First-principles data

We ran optB88-vdW//rev-vdW-DF2 on the reaction Mo(PF3)6* → Mo(PF3)5* + PF3* on Mo(110) precovered with 6.8 NH per nm² (1.75 nm² cell) (remark: the same calculation in rev-vdW-DF2 missed its lab check on clean surfaces' barriers; only an estimate, as no saddle converged; the clean surface's value is doubtful) and found that its energy of the transition state less that on the clean surface, both relative to the gas is -0.10 eV. When Cl elimination from adsorbed SiCl$_{4}$ to adsorbed SiCl$_{3}$ on Si-terminated PtSi(011) (lattice axes b < a < c) carrying 10.1 Pt/nm² (in-plane cell area 1.58 nm²) is calculated with optB88-vdW//rev-vdW-DF2 (remark: the same calculation in rev-vdW-DF2 missed its lab check on clean surfaces' barriers; it binds differently on the clean surface), the energy of the transition state less that on the clean surface, both relative to the gas is -0.49 eV.